| Formula | Space group | Method | Result |
|---|---|---|---|
| tetragonal InLu | P4/mmm | DFT (r2SCAN) | density 9.80 g/cm³; N(EF) 0.51 per eV per atom |
| tetragonal In₅CuTe₈ | P-42m | r2SCAN+rVV10 | density 5.76 g/cm³; E_compound − E_competing phases 7 meV per atom; cohesive energy 3.07 eV per atom |